Simulation summary

Bi2O2(SO4) in P21/c | r2SCAN | G: 18 GPa | E: 46 GPa
perovskite TmMnO₃ | r2SCAN | G: 83 GPa | E: 215 GPa